DFT results

an Al₂In₂NP₃(11-20) slab in P3m1 (film thickness 9.6 Å) was studied in mTASK, where its electron affinity χ equals 3.6 eV.